First-principles data

| Compound | System | Theory | Remark | C_Q(⁷¹Ga) [MHz] |
|---|---|---|---|---|
| melt-quenched amorphous InGaZnO4 (quench rate 270 K/ps) | Ga atom (bonded to 4 O; 3.14 Å from the defect) at interstitial H (charge -1; as H on metal; nearest metals Ga at 1.7 Å, In at 2.0 Å, In at 2.7 Å, Ga at 3.1 Å and Ga at 3.1 Å) | LAK on r²SCAN geometries | such values missed their lab check; a learned potential made the glass; usually not the lowest form at this charge | 15.7 |
| amorphous Ga2O3 | Ga atom (bonded to 4 O; 3.94 Å from the defect) at interstitial H (charge -1; as H on metal; nearest metals Ga at 1.6 Å, Ga at 1.7 Å, Ga at 2.5 Å, Ga at 2.6 Å and Ga at 3.2 Å) | HSE06 on r²SCAN geometries | such values missed their lab check; a learned potential made the glass; usually not the lowest form at this charge | 18.4 |